Calculated properties

1. Zr5FeZn4 (P4/mmm), (110) surface, 9.2 Å film: HSE06 electron work function 3.99 eV